r²SCAN+D3(BJ) gives Ag at the Hg position (Ag(Hg)) in Na₂HgSnSe₄ (space group I4̄) (1 in 4) a cell spin magnetic moment of 1 μB and a highest spin moment of any atom of 0.202 μB. LDA predicts that Sr at the Bi position (Sr(Bi)) in Bi₂Ge₃O₉ (space group P6₃/m) (1 in 4) has a cell spin magnetic moment of 0.999 μB and a highest spin moment of any atom of 0.125 μB. rVV10 predicts that a neutral H vacancy (site 2 of 4) in H4MnPO5F (space group P-1) (24-atom cell) has a cell spin magnetic moment of 9 μB and a highest spin moment of any atom of 4.303 μB. WC gives a neutral missing Rb atom (V(Rb)) in Rb₂ScAgF₆ (space group Fm3̄m) (30-atom cell) a cell spin magnetic moment of 1 μB and a highest spin moment of any atom of 0.268 μB. r²SCAN predicts that Mn substituting for Nb in Zr2Nb3Fe (space group R-3m) (1 in 12) (remark: doubtful) has a cell spin magnetic moment of 2.752 μB and a highest spin moment of any atom of 2.689 μB. GGA-PBEsol predicts that S at the O position (S(O)) in LiFeC₂O₆ (space group R3̄) (1 in 24) (remark: not the ground state) has a cell spin magnetic moment of 20 μB and a highest spin moment of any atom of 3.928 μB. HSE gives C at the N position (C(N)) (site 5 of 7) in Hf₅ZrVN₇ (space group R3m) (4.76% C) (remark: doubtful) a cell spin magnetic moment of 6.801 μB. rSCAN gives neutral interstitial Li (Liᵢ) in BaOsTeO₆ (space group P312) (27-atom cell) a cell spin magnetic moment of 5 μB and a highest spin moment of any atom of 1.374 μB.